First-principles data

compound; system; functional; result
solid Zr(C7H7)(C5H5) (C7H7 has SMILES C1=CC=C[CH-]C=C1); molecular crystal, space group Pnma, 4 formula units per primitive cell; rev-vdW-DF2; "average length of the Zr–C bonds 2.413 Å; nearest C–H distance between neighboring molecules 2.59 Å; shortest intermolecular d(H···H) 2.33 Å; shortest intermolecular d(C···C) 3.60 Å"
solid Zr(C12H17)(C7H7) (C12H17 has SMILES C=C[CH-]C1=CCC2CC1C2(C)C, C7H7 has SMILES C1=CC=C[CH-]C=C1); molecular crystal, space group P212121, 4 formula units per primitive cell, an ordered model of a disordered crystal; rev-vdW-DF2; "average length of the Zr–C bonds 2.433 Å; shortest intermolecular d(H···H) 1.97 Å; nearest C–H distance between neighboring molecules 2.58 Å; shortest intermolecular d(C···C) 3.52 Å; nearest Zr–C distance between neighboring molecules 4.38 Å"